Compound	Case	Functional	Remark	Result
thermal ALD of Rh on Rh(111) from Rh(acac)(cod), then O2	doses: 10 Pa for 2 s then 100 Pa for 10 s, with 5 s purges, acac: acetylacetonate, cod: 1,5-cyclooctadiene	a mean-field microkinetic model on RPBE//rev-vdW-DF2 (worse than guessing on published processes)	this model missed its lab check; the model has no sink for the precursor's carbon, so any that stays limits growth; no growth of Rh, with solid RhO2 favoured; that may be false, as this functional puts deposition too far uphill	net Rh deposition per ALD cycle at 100 °C 0.00 atoms/nm²; net Rh deposition per ALD cycle at 200 °C 0.00 atoms/nm²; net Rh deposition per ALD cycle at 300 °C 0.00 atoms/nm²
RhSi thermal ALD with sequential RhH(PF₃)₄ and SiH₂I₂ pulses on Si-terminated RhSi(011) (MnP-type cell with b < a < c)	doses: 10 Pa for 2 s then 100 Pa for 10 s, with 5 s purges	a mean-field microkinetic model on r2SCAN+rVV10//rev-vdW-DF2 (worse than guessing on published processes)	this model missed its lab check; growth from the precursor alone may be false; no growth of RhSi, with solid SiP favoured; that may be false, as this functional puts deposition too far uphill; not yet steady	net Rh deposition per ALD cycle at 200 °C 0.00 atoms/nm²; net Si deposition per ALD cycle at 200 °C 0.00 atoms/nm²